At the r²SCAN+SOC level, AuIr(SO4)2 (C2/m) shows a valence spin splitting of 0.00 meV, a valence spin splitting coefficient α of 0.00 eV Å, a conduction spin splitting of 0.00 meV and a conduction spin splitting coefficient α of 0.00 eV Å.
At the r²SCAN+SOC level, C6H18F4GeP2 (P21/c) shows a valence spin splitting of 0.00 meV, a valence spin splitting coefficient α of 0.00 eV Å, a conduction spin splitting of 0.00 meV and a conduction spin splitting coefficient α of 0.00 eV Å.
At the r²SCAN+SOC level, PdPtCl6 (C2/m) shows a valence spin splitting of 0.00 meV, a valence spin splitting coefficient α of 0.00 eV Å, a conduction spin splitting of 0.00 meV and a conduction spin splitting coefficient α of 0.00 eV Å.
At the r²SCAN+SOC level, RbBi(SO4)2 (R-3) shows a valence spin splitting of 0.00 meV, a valence spin splitting coefficient α of 0.00 eV Å, a conduction split off energy of 2.08 eV, a conduction spin splitting of 0.00 meV and a conduction spin splitting coefficient α of 0.00 eV Å.
According to r²SCAN+SOC, K2TeBr4 (I4/mmm) has a valence spin splitting of 0.00 meV, a valence spin splitting coefficient α of 0.00 eV Å, a conduction spin splitting of 0.00 meV and a conduction spin splitting coefficient α of 0.00 eV Å.
According to r²SCAN+SOC, ThB4O8 (C2/c) has a valence spin splitting of 0.00 meV, a valence spin splitting coefficient α of 0.00 eV Å, a conduction spin splitting of 0.00 meV and a conduction spin splitting coefficient α of 0.00 eV Å.
At the r²SCAN+SOC level, Rb2MoS4 (Pnma) shows a valence spin splitting of 0.00 meV, a valence spin splitting coefficient α of 0.00 eV Å, a conduction spin splitting of 0.00 meV and a conduction spin splitting coefficient α of 0.00 eV Å.
At the r²SCAN+SOC level, Na3TeCl7 (Cm) shows a valence spin splitting of 6 meV, a conduction spin splitting of 26 meV and a conduction spin splitting coefficient α of 0.24 eV Å.
At the r²SCAN+SOC level, PbIBr2 (C2/m) shows a valence spin splitting of 0.00 meV, a valence spin splitting coefficient α of 0.00 eV Å, a conduction spin splitting of 0.00 meV and a conduction spin splitting coefficient α of 0.00 eV Å.
At the r²SCAN+SOC level, SrGa2As2 (P63/mmc) shows a valence spin splitting of 0.00 meV, a valence spin splitting coefficient α of 0.00 eV Å, a conduction spin splitting of 0.00 meV and a conduction spin splitting coefficient α of 0.00 eV Å.
At the r²SCAN+SOC level, Tl3NbSe3S (R3m) shows a valence spin splitting of 12 meV, a valence spin splitting coefficient α of 0.32 eV Å, a conduction spin splitting of 30 meV and a conduction spin splitting coefficient α of 0.32 eV Å.
At the r²SCAN+SOC level, FrRh(SO4)2 (P-1) shows a valence spin splitting of 0.00 meV, a valence spin splitting coefficient α of 0.00 eV Å, a conduction spin splitting of 0.00 meV and a conduction spin splitting coefficient α of 0.00 eV Å.
At the r²SCAN+SOC level, KBiIF3 (C2/m) shows a valence spin splitting of 0.00 meV, a valence spin splitting coefficient α of 0.00 eV Å, a conduction spin splitting of 0.00 meV and a conduction spin splitting coefficient α of 0.00 eV Å.
According to r²SCAN+SOC, C16H21N3 (Cc) has a valence spin splitting of 0.00 meV and a conduction spin splitting of 0.00 meV.
At the r²SCAN+SOC level, C6H8O4 (P1) shows a valence spin splitting of 0.00 meV and a conduction spin splitting of 0.00 meV.
At the r²SCAN+SOC level, C2H6O2N4 (P21/c) shows a valence spin splitting of 0.00 meV, a valence spin splitting coefficient α of 0.00 eV Å, a conduction spin splitting of 0.00 meV and a conduction spin splitting coefficient α of 0.00 eV Å.
At the r²SCAN+SOC level, KLa(NH2)4 (C2/c) shows a valence spin splitting of 0.00 meV, a valence spin splitting coefficient α of 0.00 eV Å, a conduction spin splitting of 0.00 meV and a conduction spin splitting coefficient α of 0.00 eV Å.
At the r²SCAN+SOC level, Y2TiMoO8 (I-4) shows a valence spin splitting of 0.00 meV and a conduction spin splitting of 0.00 meV.
At the r²SCAN+SOC level, Fr2NaLuBr6 (Fm-3m) shows a valence spin splitting of 0.00 meV, a valence spin splitting coefficient α of 0.00 eV Å, a conduction spin splitting of 0.00 meV and a conduction spin splitting coefficient α of 0.00 eV Å.
According to r²SCAN+SOC, Ca3Si8P14 (P21/c) has a valence spin splitting of 0.00 meV, a valence spin splitting coefficient α of 0.00 eV Å, a conduction spin splitting of 0.00 meV and a conduction spin splitting coefficient α of 0.00 eV Å.
According to r²SCAN+SOC, C14H12N2O4S (P21) has a valence spin splitting of 0.00 meV and a conduction spin splitting of 0.00 meV.
According to r²SCAN+SOC, HgTcO4Cl (C2/m) has a valence spin splitting of 0.00 meV, a valence spin splitting coefficient α of 0.00 eV Å, a conduction spin splitting of 0.00 meV and a conduction spin splitting coefficient α of 0.00 eV Å.
According to r²SCAN+SOC, Ba3Pb(SO4)4 (Pm) has a valence spin splitting of 0.00 meV, a conduction spin splitting of 37 meV and a conduction spin splitting coefficient α of 0.19 eV Å.
At the r²SCAN+SOC level, Rb3PdH5 (P4/mbm) shows a valence spin splitting of 0.00 meV, a valence spin splitting coefficient α of 0.00 eV Å, a conduction spin splitting of 0.00 meV and a conduction spin splitting coefficient α of 0.00 eV Å.
According to r²SCAN+SOC, CePtCl6 (C2/m) has a valence spin splitting of 0.00 meV, a valence spin splitting coefficient α of 0.00 eV Å, a conduction spin splitting of 0.00 meV and a conduction spin splitting coefficient α of 0.00 eV Å.
At the r²SCAN+SOC level, Cs2AgLaBr6 (Fm-3m) shows a valence spin splitting of 0.00 meV, a valence spin splitting coefficient α of 0.00 eV Å, a conduction spin splitting of 0.00 meV and a conduction spin splitting coefficient α of 0.00 eV Å.
At the r²SCAN+SOC level, nabimusaite (KCa12Si4O18(SO4)2F) shows a valence spin splitting of 0.00 meV, a valence spin splitting coefficient α of 0.00 eV Å, a conduction spin splitting of 0.00 meV and a conduction spin splitting coefficient α of 0.00 eV Å.
According to r²SCAN+SOC, SrTaO2N (Ima2) has a valence spin splitting of 0.00 meV, a conduction split off energy of 0.36 eV, a conduction spin splitting of 56 meV and a conduction spin splitting coefficient α of 0.61 eV Å.
According to r²SCAN+SOC, C18H12N2O2Pt (P21/c) has a valence spin splitting of 0.00 meV, a valence spin splitting coefficient α of 0.00 eV Å, a conduction spin splitting of 0.00 meV and a conduction spin splitting coefficient α of 0.00 eV Å.
At the r²SCAN+SOC level, Rb2Th(AsO4)2 (P21/c) shows a valence spin splitting of 0.00 meV, a valence spin splitting coefficient α of 0.00 eV Å, a conduction spin splitting of 0.00 meV and a conduction spin splitting coefficient α of 0.00 eV Å.
According to r²SCAN+SOC, SrAt2 (P-3m1) has a valence spin splitting of 0.00 meV, a valence spin splitting coefficient α of 0.00 eV Å, a conduction spin splitting of 0.00 meV and a conduction spin splitting coefficient α of 0.00 eV Å.
According to r²SCAN+SOC, GaAsO3 (R3m) has a valence spin splitting of 0.00 meV and a conduction spin splitting of 0.00 meV.